Calculated properties

Calculations on Hf2P2O12S (space group Cc) with r2SCAN (remark: signs depend on the cell's orientation) yield a Pockels coefficient (r42) of -0.15 pm/V, a Pockels coefficient (r33) of 0.06 pm/V, a Pockels coefficient (r31) of 0.03 pm/V and a Pockels coefficient (r21) of 0.00 pm/V. Calculations on the magnesium cadmium selenide MgCdSe2 (space group Cm) with r2SCAN and r2SCAN+rVV10 (remark: signs depend on the cell's orientation) yield a Pockels coefficient (r23) of -0.66 pm/V, a Pockels coefficient (r42) of -0.55 pm/V, a Pockels coefficient (r53) of 0.20 pm/V and a Pockels coefficient (r31) of 0.17 pm/V. With r2SCAN, we obtain for In2Na2SiS6 (space group Cc) (remark: signs depend on the cell's orientation) a Pockels coefficient (r42) of -0.79 pm/V, a Pockels coefficient (r13) of -0.78 pm/V, a Pockels coefficient (r62) of -0.08 pm/V and a Pockels coefficient (r21) of 0.03 pm/V. Calculations on the calcium scandium gallium sulfide Ca2ScGaS5 (space group Cmc2_1) with r2SCAN (remark: signs depend on the cell's orientation) yield a Pockels coefficient (r42) of -1.32 pm/V, a Pockels coefficient (r13) of 1.20 pm/V, a Pockels coefficient (r51) of 0.98 pm/V, a Pockels coefficient (r23) of -0.46 pm/V and a Pockels coefficient (r33) of -0.04 pm/V. Calculations on Ge3Si13 (space group P1) with r2SCAN (remark: signs depend on the cell's orientation) yield a Pockels coefficient (r51) of 0.00 pm/V, a Pockels coefficient (r21) of 0.00 pm/V, a Pockels coefficient (r62) of 0.00 pm/V, a Pockels coefficient (r61) of 0.00 pm/V, a Pockels coefficient (r12) of 0.00 pm/V and a Pockels coefficient (r53) of 0.00 pm/V. With r2SCAN and r2SCAN+rVV10, we obtain for Ba2GeS5 (space group Cm) (remark: signs depend on the cell's orientation) a Pockels coefficient (r31) of 0.47 pm/V, a Pockels coefficient (r42) of 0.43 pm/V, a Pockels coefficient (r51) of 0.10 pm/V and a Pockels coefficient (r53) of -0.09 pm/V. With r2SCAN, we obtain for ZrLi2TeO6 (space group R3) (remark: signs depend on the cell's orientation) a Pockels coefficient (r33) of 4.64 pm/V, a Pockels coefficient (r13) of -2.56 pm/V, a Pockels coefficient (r22) of -0.86 pm/V, a Pockels coefficient (r11) of -0.44 pm/V, a Pockels coefficient (r41) of -0.36 pm/V and a Pockels coefficient (r51) of 0.08 pm/V. Calculations on wurtz-stannite GaCd2AgS4 with r2SCAN (remark: signs depend on the cell's orientation) yield a Pockels coefficient (r33) of 3.17 pm/V, a Pockels coefficient (r23) of -1.66 pm/V, a Pockels coefficient (r13) of -1.66 pm/V, a Pockels coefficient (r42) of -1.51 pm/V and a Pockels coefficient (r51) of -1.50 pm/V. Calculations on SrK2P4O12 (space group I-4) with r2SCAN (remark: signs depend on the cell's orientation) yield a Pockels coefficient (r41) of 0.85 pm/V, a Pockels coefficient (r63) of 0.61 pm/V, a Pockels coefficient (r51) of -0.22 pm/V and a Pockels coefficient (r13) of 0.11 pm/V. Calculations on wurtz-kesterite SnZnLi2Se4 with r2SCAN (remark: signs depend on the cell's orientation) yield a Pockels coefficient (r23) of -0.48 pm/V, a Pockels coefficient (r51) of 0.41 pm/V, a Pockels coefficient (r13) of 0.26 pm/V and a Pockels coefficient (r33) of 0.11 pm/V. With r2SCAN, we obtain for high-temperature WLa2O6 (remark: signs depend on the cell's orientation) a Pockels coefficient (r13) of -1.13 pm/V, a Pockels coefficient (r33) of -0.70 pm/V, a Pockels coefficient (r51) of -0.19 pm/V, a Pockels coefficient (r23) of 0.10 pm/V and a Pockels coefficient (r42) of 0.08 pm/V. With r2SCAN, we obtain for Na2S4O6·2H2O (space group C2) (remark: signs depend on the cell's orientation) a Pockels coefficient (r22) of -0.27 pm/V and a Pockels coefficient (r52) of -0.04 pm/V.